crystal, space group, system, method, "single-grain lattice thermal conductivity κl (a axis, 100 nm grain) [W m⁻¹ K⁻¹]", lattice thermal conductivity κL of an individual 100 nm crystallite along the b axis [W m⁻¹ K⁻¹], c-axis lattice thermal conductivity of a single 100 nm grain [W m⁻¹ K⁻¹]
AlBiTeO6, P312, at T = 600 K, r2SCAN, 3.1, 3.1, 2.3
TiMn2Se4, Cm, at T = 300 K, r2SCAN, 0.91, 1.9, 0.94